Simulation summary

Task: estimate the r2SCAN+rVV10 result for the reaction Si-N + HF → Si-F + H-N of one molecule with one Si-N bond in hydrogenated a-SiCN containing 39 atom % H (Si$_{36}$N$_{22}$C$_{28}$H$_{54}$ supercell) (at one 1.73 Å bond picked as typical, with the attacked Si bonded to 1 H and 3 N, and the leaving N to 3 Si at angles of 100° and 131° to the bond) (remark: this method missed its lab check on reaction energies; the glass is a bond-switching model; the attacked bond doesn't fully break).
Answer: reaction free energy (25 °C, 1 bar of each gas) 0.26 eV, reaction free energy (400 °C, 1 bar of each gas) 0.84 eV and reaction free energy (900 °C, 1 bar of each gas) 1.60 eV